| Crystal | Symmetry | Case | Method | Result |
|---|---|---|---|---|
| Ti₂CN | C2/m | (010) surface plane, 7.5 Å thick layer | GGA-PBEsol | N(E) within ~0.2 eV of EF 0.364 states/eV per atom |
| Pd₂SrAs₂ | P4/nmm | - | GGA-PBE | N(E) within ~0.2 eV of EF 0.527 states/eV per atom |
| Mn2AlSb | P21 | - | r²SCAN | N(E) within ~0.2 eV of EF 0.569 states/eV per atom; electron spin polarization in an energy window around EF -24.00 %; highest spin moment of any atom 2.963 μB |
| TaMn2Al | Fm-3m | (110) surface, 8.4 Å film | LDA | N(E) within ~0.2 eV of EF 1.074 states/eV per atom; electron spin polarization in an energy window around EF -39.10 %; highest spin moment of any atom 1.954 μB |
| IrRu | P6̄m2 | (112̄0) surface plane, 6.8 Å thick layer | LDA | N(E) within ~0.2 eV of EF 1.413 states/eV per atom |
| C54 titanium disilicide | - | (100) surface plane, 6.0 Å thick layer | GGA-PBEsol | N(E) within ~0.2 eV of EF 0.707 states/eV per atom |
| B2 PdAl | Pm3̄m | (110) surface plane, 10.8 Å thick layer | PW91 | N(E) within ~0.2 eV of EF 0.341 states/eV per atom |
| eta2-CuAl | C2/m | (100) surface plane, 10.9 Å thick layer | revPBE | N(E) within ~0.2 eV of EF 0.318 states/eV per atom |